formula & symmetry & theory & result \\
\hline
ScNi$_6$Ga$_6$ & Immm & r2SCAN & EFG tensor eigenvalue V$_{zz}$ for Sc -1.86 ×10²¹ V/m²; EFG asymmetry parameter η at the Sc site 0.18; size of the Sc NMR quadrupolar coupling C$_Q$ 9.91 MHz; highest NQR transition frequency for Sc 2.12 MHz \\
CuSn(BO3)2 & P-1 & r2SCAN+U & EFG tensor eigenvalue V$_{zz}$ for Cu -22.2 ×10²¹ V/m²; EFG asymmetry parameter η at the Cu site 0.02; size of the Cu NMR quadrupolar coupling C$_Q$ 118 MHz; highest NQR transition frequency for Cu 59.1 MHz; EFG tensor eigenvalue V$_{zz}$ for Sn -9.52 ×10²¹ V/m²; EFG asymmetry parameter η at the Sn site 0.15 \\
Ca$_2$Al$_3$Si & R-3m & r2SCAN & EFG tensor eigenvalue V$_{zz}$ for Ca -0.82 ×10²¹ V/m²; EFG asymmetry parameter η at the Ca site 0.00; size of the Ca NMR quadrupolar coupling C$_Q$ 0.807 MHz; highest NQR transition frequency for Ca 0.173 MHz; EFG tensor eigenvalue V$_{zz}$ for Al 1.64 ×10²¹ V/m²; EFG asymmetry parameter η at the Al site 0.49 \\
CdF$_2$·2H$_2$O & C2/m & r2SCAN+rVV10 & EFG tensor eigenvalue V$_{zz}$ for Cd 6.24 ×10²¹ V/m²; EFG asymmetry parameter η at the Cd site 0.95; EFG tensor eigenvalue V$_{zz}$ for O -14.9 ×10²¹ V/m²; EFG asymmetry parameter η at the O site 0.58; size of the O NMR quadrupolar coupling C$_Q$ 9.24 MHz; highest NQR transition frequency for O 2.62 MHz \\